Simulation summary

transition-state theory on ωB97M-V//r²SCAN+rVV10 predicts that the reaction O-H* + Zr(NMe2)4 → O-Zr(NMe2)3* + HNMe2 (Zr(NMe2)4 = tetrakis(dimethylamido)zirconium) at a full inhibitor layer of bis(dimethylamino)dimethylsilane (bound by SiMe2(NMe2)2 + H* → SiC4H12N* + C2H7N; 2.1 per nm²), less one molecule per cell, on a-SiO2 (4.1 OH/nm²) (10 Pa gas pressure, 1.45 nm² cell) (remark: not checked against measurements; an upper limit; one patch of a glass that a learned potential made; the reference layer relaxed to a lower form; the slab has a lower form; with estimated vibrations) has a Arrhenius activation energy of desorption of the gaseous product (250 °C) of 0.66 eV, a log10 of the rate constant of desorption of the gaseous product in s⁻¹ (250 °C) of 11.0 and a log10 of the reaction probability per collision (250 °C) of 0.0.